First-principles data

We ran HSE06 hybrid DFT on a neutral O vacancy (VO) (next to 1 Fe and 1 Ti) in Sr₃TiFe₂O₉ (#164) (45-atom cell, from the pure elements) (remark: doubtful: it includes the strain energy of another functional's geometry) and found that its E_f is -0.20 eV.
When neutral Al on the As site (AlAs) (site 1 of 5) in Ga₅Al₂As₅Sb₂ (#1) (28-atom cell, from the pure elements) is calculated with PET-MAD-S 1.6 (machine-learned potential), the E_f is 2.36 eV.
When a neutral Ga vacancy in Rh5Ga2Ge (Pbam) (32-atom cell, from the pure elements) is calculated with r2SCAN+rVV10 (remark: doubtful: it includes the strain energy of another functional's geometry), the E_f is 3.46 eV.
We ran WC on a neutral C-on-N antisite (site 2 of 2) in Hf7TiC6N2 (Cm) (32-atom cell, from the pure elements) (remark: doubtful: it includes the strain energy of another functional's geometry) and found that its E_f is 2.31 eV.
We ran HSE06 hybrid DFT on neutral Hf on the Ta site (HfTa) in HfZrTa₄ (#216) (24-atom cell, from the pure elements) (remark: doubtful: it includes the strain energy of another functional's geometry) and found that its E_f is 0.64 eV.
When a neutral Pt vacancy (VPt) in MgPt₆Pd (#225) (32-atom cell, from the pure elements) is calculated with DFT (PBEsol) (remark: doubtful), the E_f is 1.74 eV.
When a neutral Hf vacancy (VHf) in HfFeIn₅ (#47) (28-atom cell, from the pure elements) is calculated with optPBE-vdW (remark: doubtful: it includes the strain energy of another functional's geometry), the E_f is -0.12 eV.
We ran SevenNet-l3i5 (machine-learned potential) on a neutral Mg vacancy (VMg) in CaMg₃Bi₃ (#148) (28-atom cell, from the pure elements) and found that its E_f is 1.87 eV.